r2SCAN run on 4H-SiC in P6_3mc, no. 186, Ir incorporated on the Si sublattice, 4H, hexagonal Si site, charge state +1 finished: displacement of Ir from the lattice site = 0.02 Å
HSE06 (relaxed in HSE06) run on V_O in a-In-Zn-O (In:Zn = 1:2), site-averaged, Fermi level at the conduction band minimum (n-type limit), ½O2 reference (remark: a learned potential made the glass; not checked against measurements; some of its traps are shallow in r2SCAN, and may ionise in a larger cell) finished: formation energy (charge 0) = 3.15 eV
transition-state theory on ωB97M-V//r2SCAN+rVV10 run on AlN(0001) with 75% of the surface Al atoms bearing NH2 and 25% bearing NH3, reaction Mo(CO)6 → Mo(CO)5* + CO, supercell area 1.00 nm², p_gas = 10 Pa (remark: r2SCAN+rVV10 missed its lab check on sticking probabilities; the polar slab has an unscreened field) finished: Arrhenius activation energy of the reaction from the adsorbed state (250 °C) = 1.34 eV, log10 of the rate constant of the reaction from the adsorbed state in s⁻¹ (250 °C) = 0.3, log10 of the reverse rate constant in s⁻¹ (250 °C) = 3.3, log10 of the reaction probability per collision (250 °C) = -12.5
r2SCAN + a Boltzmann size-effect model run on Pt2Mo-type Ni2V, grain-boundary-free, perfectly rough surfaces (p = 0), orientationally averaged (remark: not checked against measurements; its bulk resistivity comes from a calculation that missed its lab check) finished: square-wire resistivity at 295 K (5 nm wide) = 46.1 μΩ cm, square-wire resistivity at 295 K (10 nm wide) = 33.8 μΩ cm, square-wire resistivity at 295 K (20 nm wide) = 27.6 μΩ cm, square-wire resistivity at 295 K (50 nm wide) = 24.1 μΩ cm